First-principles data

formula  symmetry  system  theory  remark  electron band mass [mₑ]
LiO8P3  C2/m  -  GGA-PBEsol  doubtful  0.81
Ca3Po4Sr  Pm-3m  (110) biaxial strain, ε = +1%  r2SCAN meta-GGA  -  0.36
Al4GaN5  I-4  -  r2SCAN meta-GGA  doubtful  0.38
Cu2In5P4S4Sc  I-42m  -  r2SCAN meta-GGA  -  0.21
AgI6Na  P-1  -  r2SCAN meta-GGA  -  1.21
I2SeSr2  R-3m  -  r2SCAN+D3(BJ)  -  0.78
C24H20ClNO2Te2  P-1  -  HSE06+D3(BJ)  doubtful  7.03
lithium tantalate (LiTaO3)  Pnma  at a pressure of 3 GPa  HSE06 hybrid DFT  -  0.99